Computed values

monoclinic InLa2Ru2 [#15]; r²SCAN; reflectance (450 nm): 55 %; reflectance (550 nm): 55 %; reflectance (633 nm): 54 %; reflectance (650 nm): 54 %
orthorhombic Pd4Si3Sr2 [#64]; r²SCAN; reflectance (450 nm): 44 %; reflectance (550 nm): 52 %; reflectance (633 nm): 60 %; reflectance (650 nm): 59 %
hexagonal BiSn5 [#191]; r²SCAN; reflectance (450 nm): 88 %; reflectance (550 nm): 84 %; reflectance (633 nm): 80 %; reflectance (650 nm): 82 %
tetragonal LaNiPdSbSn [#129]; r²SCAN; reflectance (450 nm): 39 %; reflectance (550 nm): 45 %; reflectance (633 nm): 43 %; reflectance (650 nm): 44 %
tetragonal GdMn2O5Ra [#123]; r2SCAN+U; reflectance (450 nm): 14 %; reflectance (550 nm): 11 %; reflectance (633 nm): 9 %; reflectance (650 nm): 8 %
TiPd2Cu2 [C2/m]; r²SCAN; reflectance (450 nm): 56 %; reflectance (550 nm): 55 %; reflectance (633 nm): 55 %; reflectance (650 nm): 56 %
Bi3O3S [R-3]; r²SCAN; reflectance (450 nm): 25 %; reflectance (550 nm): 22 %; reflectance (633 nm): 18 %; reflectance (650 nm): 19 %
ErCdGa [P-62m]; r²SCAN; reflectance (450 nm): 58 %; reflectance (550 nm): 54 %; reflectance (633 nm): 55 %; reflectance (650 nm): 55 %